ordered CdSe0.5Te0.5 (space group P-4m2), [100] axis strained by +3%, remaining dimensions unchanged
functional: CHGNet 0.3.0+D3(BJ) (machine-learned potential)
remark: without LO-TO splitting
top zone-centre optical mode: 132 cm-1

InZnCuSe3 (space group Cm)
functional: PBEsol
formation energy from the elements: -0.48 eV per atom

YbNaCs2Cl6 (space group Fm-3m)
functional: TASK
remark: 4f levels left out
calculated minimum direct band gap: 7.285 eV

Ba2MgSeO6 (space group Fm-3m), +2.4% biaxial strain in the (001) plane, other dimensions held
functional: HSE06
calculated bandgap energy: 2.28 eV